DFT results

1. SrMg2AuGa in I4mm, Ag substituting for Mg, 1 in 10: r2SCAN substitution energy 0.3 eV
2. FeCr2Te4 in C2/m, Bi substituting for Te (5-fold site), 1 in 16: HSE06 (remark: doubtful: it includes the strain energy of another functional's geometry) substitution energy 0.2 eV
3. Ti5Pt3Ni2Ge5 in C2, P substituting for Ge (site 1 of 3), 1 in 10: WC (remark: doubtful: it includes the strain energy of another functional's geometry) substitution energy 0.0 eV
4. niobium(IV) selenide in #194, Na substitutional on Nb (site 2 of 2), substitution level 1/12: rev-vdW-DF2 substitution energy 2.9 eV
5. ZnAu7 in #225, In substitutional on Zn, substitution level 1/4: PBEsol+D3(BJ) (remark: doubtful: it includes the strain energy of another functional's geometry) substitution energy -0.2 eV
6. SnSrGe in #156, Bi substitutional on Sn, substitution level 1/9: r2SCAN+rVV10 (remark: doubtful) substitution energy 0.7 eV
7. CaMg5Sc4 in P4/mmm, La substituting for Sc (next to 8 Mg and 6 Sc), 1 in 16: OFR2 (remark: doubtful: it includes the strain energy of another functional's geometry) substitution energy 0.1 eV
8. A15 PtMo3 in #223, vanadium substitutional on Mo, substitution level 1/24: rev-vdW-DF2 (remark: doubtful: it includes the strain energy of another functional's geometry) substitution energy -0.5 eV
9. InHf2N in #166, S substitutional on N, substitution level 1/7: MACE-MPA-0 (machine-learned potential) substitution energy 1.6 eV
10. AgIn in P6/mmm, Au substituting for Ag, 1 in 18: HSE06 substitution energy -0.4 eV
11. SrBi2ZrO6 in R3, Sb substituting for Bi (site 2 of 2), 1 in 8: N12 substitution energy -0.2 eV
12. AuPtCa2 in #225, Zr substitutional on Ca, substitution level 1/16: PBEsol substitution energy 0.0 eV
13. Cu4YCa2Ge4 in #12, Hf substitutional on Ca, substitution level 1/6: r2SCAN+rVV10 (remark: doubtful: it includes the strain energy of another functional's geometry) substitution energy -0.4 eV
14. Ni2Np in #12, La substitutional on Np, substitution level 1/12: LDA (remark: doubtful: it includes the strain energy of another functional's geometry) substitution energy -0.5 eV
15. Al3CoMn2 in #123, Ge substitutional on Al (12-fold site), substitution level 1/12: LDA (remark: doubtful: it includes the strain energy of another functional's geometry) substitution energy 0.4 eV
16. GaIn5P3Sb3 in #156, Bi substitutional on Sb (site 1 of 3), substitution level 1/9: r2SCAN substitution energy 0.5 eV
17. TiRhCoSn in F-43m, Zn substituting for Sn, 1 in 8: MACE-MPA-0 (machine-learned potential) (remark: not the ground state) substitution energy -0.2 eV
18. Ba2SrHf2O7 in I4/mmm, Ca substituting for Ba, 1 in 4: MACE-MPA-0 (machine-learned potential) substitution energy 0.4 eV
19. tantalum monoarsenide in #109, Ca substitutional on Ta, substitution level 1/18: PBEsol substitution energy 1.1 eV
20. LaTiAlGe2 in I-4m2, Mo substituting for Ti, 1 in 5: SevenNet-0 (machine-learned potential) substitution energy 0.7 eV
21. dilithium cuprate in #12, Ni substitutional on Li, substitution level 1/12: PBEsol (remark: doubtful) substitution energy 3.0 eV
22. SnZrHf in #157, Ti substitutional on Hf, substitution level 1/9: PBEsol substitution energy -0.1 eV
23. digallium pentatelluride in #87, Cu substitutional on Te (4-fold site), substitution level 1/20: r2SCAN substitution energy 0.7 eV
24. iron trigallide in #136, Re substitutional on Ga (3-fold site), substitution level 1/24: PET-OMat-S (machine-learned potential) substitution energy 2.4 eV
25. Cd3SeTe2 in #9, P substitutional on Se, substitution level 1/6: HSE06 substitution energy 2.5 eV
26. Zr5Sb3As in #193, P substitutional on Sb, substitution level 1/12: HSE06 substitution energy -0.3 eV
27. Al5Ga in #164, Pb substitutional on Ga, substitution level 1/4: MS-PBEl substitution energy 1.2 eV
28. TiAg3F7 in #160, vanadium substitutional on Ti, substitution level 1/4: HSE06 (remark: doubtful: it includes the strain energy of another functional's geometry) substitution energy 2.9 eV
29. PdCoGe2Si2 in #160, In substitutional on Si (4-fold site), substitution level 1/8: r2SCAN+SOC (remark: doubtful: it includes the strain energy of another functional's geometry) substitution energy 0.1 eV
30. Ta8Ge5 in #166, Si substitutional on Ge (12-fold site), substitution level 1/10: PET-OMAD-S (machine-learned potential) substitution energy -0.6 eV
31. LaYBi2 in R-3m, P substituting for Bi, 1 in 14: r2SCAN+SOC (remark: doubtful: it includes the strain energy of another functional's geometry) substitution energy -0.9 eV
32. InAgAu in #156, Zn substitutional on In (site 4 of 4), substitution level 1/16: HSE06 (remark: doubtful: it includes the strain energy of another functional's geometry) substitution energy 0.0 eV